Task: estimate the r2SCAN result for a (0 1 0) slab of Ge₂La₃Pt₄ (No. 12) (6.5 Å thin film).
Answer: mean density of states in a window of roughly ±0.2 eV centred on EF 0.790 states/eV per atom

Q: What does r2SCAN-L give for Y2HfZrZn12 (P-6m2)?
A: The mean density of states in a window of roughly ±0.4 eV centred on EF is 0.434 states/eV per atom and the mixing enthalpy with respect to P6̄m2 YZrZn₆ and P6̄m2 YHfZn₆ is 0.005 meV per atom.

Q: What does revTPSS give for Ag₃KO₆Rb₂ (No. 10)?
A: The effective mass of electrons is 0.75 m0.

Q: What does MACE-MPA-0 (machine-learned potential) give for InAu2SnBi (C2/m)?
A: The minimum optical phonon frequency ω_min at the Γ point (imaginary modes negative) is 24.92 cm-1.